First-principles data

Hf2Rh5Au (Pbam) by DFT-r2SCAN -> intraband plasma frequency 4.49 eV, rms electron group velocity at E_F 4.20 ×10⁵ m/s, λ × ρ_0 10.9 ×10⁻¹⁶ Ω m², min. plasma freq. 4.04 eV, Drude plasma energy (maximum over directions) 4.81 eV, ρλ product along the best axis 9.38 ×10⁻¹⁶ Ω m²
cubic double perovskite Cs2AgCrBr6 by r2SCAN + spin-orbit coupling -> orbital contribution to the Ag magnetic moment with spins oriented along the c axis 0.003 μB, orbital contribution to the Cr magnetic moment with spins oriented along the c axis 0.009 μB, silver orbital moment m_orb for S ∥ a 0.000 μB, chromium orbital moment m_orb for S ∥ a 0.009 μB
PtCuSb4 (P21/c), 121Sb Mössbauer spectrum by DFT-r2SCAN -> mean isomer shift δ with respect to InSb -1.27 mm/s
CaMnNiGe2 (I-4m2) by DFT-r2SCAN -> number of 4p electrons per germanium atom in filled states 3.5, DOS-weighted average of E − E_F over occupied Ge 4p states -3.06 eV
PtCuGa4 (P4/mmm) by DFT-r2SCAN -> density of states at the Fermi level 0.33 per eV per atom
Y2ZrIr3 (P-3m1) by DFT-r2SCAN -> partial DOS of Y 4d states at E_F per eV and Y atom 0.21, partial DOS of Zr 4d states at E_F per eV and Zr atom 0.39, partial DOS of Ir 5d states at E_F per eV and Ir atom 0.67
SrMgPd2Si2 (P-3m1) by DFT-r2SCAN -> interband contribution to ε_2 at 0.5 eV 17, interband contribution to ε_2 at 0.75 eV 36, interband contribution to ε_2 at 1 eV 17, interband contribution to ε_2 at 1.25 eV 13, interband contribution to ε_2 at 1.5 eV 11, interband contribution to ε_2 at 2 eV 9.9
Eu2I3Br (P3m1) by r2SCAN+rVV10 -> band center ε_4p − E_VBM of occupied Br states -4.82 eV